Simulation summary

AlBAs2 in Cm by DFT-PBEsol -> average distance from the As site to its first coordination shell 2.121 Å
AlB3N2As2 in Cm by DFT (r2SCAN) -> average distance from the As site to its first coordination shell 2.037 Å
monoclinic Ga2InBAs4 in Pm, no. 6 by DFT-PBEsol -> average distance from the As site to its first coordination shell 2.371 Å
monoclinic MnAsTe3 in C2/m, no. 12 by rev-vdW-DF2 -> average distance from the As site to its first coordination shell 2.544 Å